Task: estimate the hybrid DFT (HSE06) result for a pair made of a boron-on-silicon substitution and a magnesium-on-silicon substitution (B_Si–Mg_Si) in 4H-SiC (P63mc) (most favourable atomic arrangement for each defect charge) (remark: the spin is unsure; not checked against measurements).
Answer: relaxation volume (charge -1, Fermi level at the valence band top) 0.9 Å³, relaxation volume (charge -1, Fermi level at the conduction band bottom) 0.6 Å³, slope of the formation energy with tensile biaxial strain in the (001) plane (charge -1, Fermi level at the valence band top) 39 meV/%, slope of the formation energy with tensile strain under uniaxial stress along [100] (charge -1, Fermi level at the valence band top, minimum over orientations) 4 meV/% and slope of the formation energy with tensile strain under uniaxial stress along [100] (charge -1, Fermi level at the valence band top, maximum over orientations) 36 meV/%

Q: What does DFT (r2SCAN) give for nitrogen trapped by the ruthenium vacancy in RuO2 (P42/mnm) (N-O coordination number 1, one O leaves its site to form the antisite O_Ru) (remark: run without spin, though r2SCAN would give the crystal moments; rough, from a coarse k-mesh)?
A: The relaxation volume is 2.1 Å³.

Task: estimate the HSEsol result for a pair made of a copper-on-zinc substitution and an indium-on-zinc substitution (Cu_Zn–In_Zn) in wurtzite ZnO (P63mc) (most favourable atomic arrangement for each defect charge) (remark: not checked against measurements).
Answer: relaxation volume (charge +1, Fermi level at the valence band top) 7.9 Å³, relaxation volume (charge +1, Fermi level at the conduction band bottom) 10.2 Å³, slope of the formation energy with tensile biaxial strain in the (001) plane (charge +1, Fermi level at the valence band top) -127 meV/%, slope of the formation energy with tensile strain under uniaxial stress along [100] (charge +1, Fermi level at the valence band top, minimum over orientations) -53 meV/% and slope of the formation energy with tensile strain under uniaxial stress along [100] (charge +1, Fermi level at the valence band top, maximum over orientations) -24 meV/%

Q: What does hybrid DFT (HSE06) give for a pair made of a sulfur substitutional and a tellurium substitutional (S_Si–Te_Si) in c-Si (most favourable atomic arrangement for each defect charge)?
A: The relaxation volume (charge 0) is 9.8 Å³, the slope of the formation energy with tensile biaxial strain in the (001) plane (charge 0) is -76 meV/%, the slope of the formation energy with tensile strain under uniaxial stress along [110] (charge 0, minimum over orientations) is -49 meV/% and the slope of the formation energy with tensile strain under uniaxial stress along [110] (charge 0, maximum over orientations) is -21 meV/%.